[RPBE+D3] LaLuAl2O6 (I-42m): CBM effective mass = 0.74 m_e
[r²SCAN] Li2VO3 (Cc), (010) facet, d_slab = 8.5 Å: valence band maximum below the vacuum level = 4.88 eV